substitutional Mn on the Ni site at the NiAl(110)/Ru(0001) coincidence interface, most compressed Ni site substituted, 0.93 nm² of interface per solute atom, supercell of 8:15 surface unit cells, rotated 30°, strain on Ru -0.2% and -2.2% / r²SCAN (remark: not checked against measurements; an idealized interface, with no sites tried inside the Ru) / energy of the segregated solute minus that of the solute on a substitutional site in bulk NiAl: -0.08 eV
interstitial oxygen in amorphous gallium zinc oxide (Ga:Zn = 1:2), charge 0, as a peroxide ion, with O bonded to Ga at 1.86 Å, Zn at 2.09 Å, and O bonded to Zn at 1.91 Å, Zn at 2.12 Å / r²SCAN (remark: a learned potential made the glass) / O–O bond distance: 1.500 Å / highest local vibrational mode frequency of the defect (harmonic, frozen host): 856 1/cm / mean Bader charge on those oxygen atoms: -0.72 e